DFT results

When calcite LuBO3 [R-3c] is calculated with HSE06, the calculated band gap is 6.89 eV.
When rhombohedral InS2Sc [R-3m, rhombohedral] is calculated with HSE06, the volume per atom is 22.8 Å3/atom.
When KNaSe6At2 [R3] is calculated with PET-MAD-S 1.6 (machine-learned potential), the C44 is 2.05 GPa, the νH is 0.419, the isotropic aggregate VP is 1.557 km s⁻¹, the transverse elastic wave velocity in the polycrystal is 0.581 km s⁻¹ and the θD from elastic constants is 57.39 K.
When monoclinic Al2In3N8Sc3 [P2/m, monoclinic] (-3% uniaxial strain along [010], other dimensions held) is calculated with PBEsol (remark: without LO-TO splitting), the highest phonon wavenumber at q = 0 (without LO–TO splitting) is 682 cm⁻¹.
When trigonal Br6GaPbTl [P3, trigonal] is calculated with PBEsol, the Voigt–Reuss–Hill shear modulus is 5.28 GPa, the isotropic Young's modulus in the Voigt–Reuss–Hill (VRH) scheme is 12.86 GPa, the C11 is 26.74 GPa, the C12 is 15.49 GPa and the C13 is 1.09 GPa.
We ran PBEsol on trigonal Mo4Nb2W3 [P-3m1, trigonal] (+0.5% biaxial strain in the (0001) plane) and found that its volume per atom is 15.9 Å3/atom.
We ran Stillinger-Weber (force field) on rhombohedral CdHgS2 [R3m, rhombohedral] (at 1.5 GPa) (remark: without LO-TO splitting) and found that its highest phonon wavenumber at q = 0 (without LO–TO splitting) is 382 cm⁻¹.
We ran PBEsol on tetragonal Al3AuFeMn [I4/mmm, tetragonal] and found that its ΔEf is -0.30 eV atom⁻¹.
We ran AM05 on tetragonal Ag2O4PTl [I-42m, tetragonal] (remark: without LO-TO splitting) and found that its highest phonon wavenumber at q = 0 (without LO–TO splitting) is 923 cm⁻¹.
When hexagonal AlAuNb [P-6m2, hexagonal] is calculated with GAM, the ΔEf is -0.09 eV atom⁻¹.
When rhombohedral FeNaO3 [R-3, rhombohedral] is calculated with PBEsol (remark: without LO-TO splitting), the highest phonon wavenumber at q = 0 (without LO–TO splitting) is 660 cm⁻¹.
We ran PBEsol on SnCN2 [P63/mmc] and found that its volume per atom is 16.1 Å3/atom.
We ran HSE06 on HfW2SiC4 [P3m1] and found that its density of states within about 0.2 eV of the Fermi energy is 0.166 states/eV per atom.
When cubic barium hexafluoropalladate [Fm-3m, cubic] is calculated with LDA, the direction-averaged optical dielectric constant is 2.304, the static refractive index n(0) averaged over directions is 1.518 and the birefringence Δn (ne − no) is 0.000.
We ran vdW-DF-cx on triclinic Ga2HgSeTe3 [P1, triclinic] and found that its ΔEf is -0.34 eV atom⁻¹.
When Cs2RbMg3H9 [R-3m] (-1% uniaxial strain along [11-20]) is calculated with HSE06 (remark: without LO-TO splitting), the highest phonon wavenumber at q = 0 (without LO–TO splitting) is 1262 cm⁻¹.